Calculated properties

We ran r2SCAN+rVV10 on a free-standing Hf<sub>0.5</sub>Zr<sub>0.5</sub>O<sub>2</sub> slab (parent phase: polar orthorhombic Pca21, orientation: (010), cation layers: 6) (c-axis polarization, alternating hafnium and zirconium planes, H<sub>2</sub>O uptake of 3 per 27 Å² per side) (remark: not checked against measurements; some molecules are loosely bound and turn easily; sensitive to the arrangement of H) and found that its average cation Bader charge in cation layer 1 (counted from the surface with the higher vacuum level) is 2.68 e, its average cation Bader charge in cation layer 2 (counted from the surface with the higher vacuum level) is 2.67 e, its average cation Bader charge in cation layer 3 (counted from the surface with the higher vacuum level) is 2.67 e, its average cation Bader charge in cation layer 4 (counted from the surface with the higher vacuum level) is 2.67 e, its average cation Bader charge in cation layer 5 (counted from the surface with the higher vacuum level) is 2.67 e and its average cation Bader charge in cation layer 6 (counted from the surface with the higher vacuum level) is 2.68 e.

When a free-standing HfO<sub>2</sub> slab (parent phase: polar orthorhombic Pca21, orientation: (101), cation layers: 8) (c as the polar axis, uptake of 3 HCl per surface in a 36 Å² cell) is calculated with r2SCAN+rVV10 (remark: not checked against measurements; it may have no barrier to the lower form; only metastable), the average Bader charge per cation in cation layer 1 from the P+ surface is 2.59 e, the average Bader charge per cation in cation layer 2 from the P+ surface is 2.63 e, the average Bader charge per cation in cation layer 3 from the P+ surface is 2.65 e, the average Bader charge per cation in cation layer 4 from the P+ surface is 2.66 e, the average Bader charge per cation in cation layer 5 from the P+ surface is 2.67 e and the average Bader charge per cation in cation layer 6 from the P+ surface is 2.66 e.